DFT results

Hf4C2AsS [P-6m2], (11-20)-oriented surface, 5.0 Å thick film / DFT-r2SCAN / density of states N(E) averaged over approximately EF ± 0.2 eV: 0.467 states/eV per atom
PdCu4In [F-43m], neutral antisite palladium on the indium sublattice, 24 atoms per supercell, pure elements as reference / SevenNet-0 (machine-learned potential) / formation energy: 0.25 eV
Ni8Cu3 [C2/m], (1 0 0)-oriented surface, 11.3 Å thick film / DFT-HSE06 / density of states N(E) averaged over approximately EF ± 0.2 eV: 0.187 states/eV per atom / near-EF spin polarization: 13.26 % / largest single-site spin moment (m_max): 1.107 Bohr magnetons
Ti2TaCo8Al [Pmm2], vanadium incorporated on the titanium sublattice (next to 2 Al, 12 Co and 2 Ti), 1-in-4 replacement / DFT-r2SCAN (remark: doubtful) / substitution energy: 0.97 eV
NaAlSi [P4/nmm], neutral Na vacancy, 24-atom cell, from the pure elements / DFT-PBEsol (remark: doubtful) / formation energy: 1.03 eV
Ni2AuZn [I-4m2], (100) surface, 7.5 Å film / DFT-PBEsol / calculated VBM–CBM gap: 0.00 eV
Ta2Mo [P-3m1], (11-20)-oriented surface, 9.1 Å thick film / vdW-DF3-opt1 / density of states N(E) averaged over approximately EF ± 0.2 eV: 0.976 states/eV per atom
Ni4AgIn [F-43m], iron incorporated on the nickel sublattice, 1-in-16 replacement / DFT-HSE06 (remark: doubtful: it includes the strain energy of another functional's geometry) / substitution energy: -2.78 eV
ordered NbAs0.25P0.75 [Pmm2], molybdenum incorporated on the niobium sublattice (site 1 of 6), 1-in-16 replacement / DFT-HSE06 (remark: doubtful: it includes the strain energy of another functional's geometry) / substitution energy: 0.98 eV
CaRuO4 [I41], neutral calcium interstitial, calculated in a cell of 24 atoms / DFT-PBEsol (remark: doubtful) / cell spin magnetic moment: 0.490 Bohr magnetons / largest single-site spin moment (m_max): 0.314 Bohr magnetons
ordered SnS1.5Te0.5, freestanding sheet / TM (remark: doubtful) / ionization potential (IP): 5.69 eV
Zn3AsBr2I [Pm] / CAM-B3LYP / calculated widest band gap in the vicinity of the Fermi level: 4.771 eV / calculated HOMO-LUMO energy gap ΔEHL: 4.771 eV